Calculated properties

strontium magnesium platinum germanide (SrMgPtGe₂) in I4̄m2, no. 119, under biaxial strain of +2.25% in the (001) plane, other dimensions fixed
functional: WC
average DOS within approximately ±0.2 eV of the Fermi level: 0.378 states/eV per atom

indium tin antimonide (InSnSb) in P3m1, no. 156, uniaxially strained by -1.5% along [0001]
functional: LDA
average DOS within approximately ±0.2 eV of the Fermi level: 0.410 states/eV per atom
strain energy: 0.652 meV/atom
tension-positive uniaxial stress: -0.604 GPa